Calculated properties

infinite-layer NiLaO2(001) surface
functional: r²SCAN
energy of hydrogen adsorption with the regularized-restored SCAN (r²SCAN) functional: -0.16 eV
r2SCAN-calculated adsorption energy E_ads for CO: -1.03 eV
r²SCAN adsorption energy difference ΔE_H − ΔE_CO: 0.87 eV

Ga3Cu3Te4Se2(70-1) surface (C2)
functional: r²SCAN
surface energy per unit area: 0.40 J/m2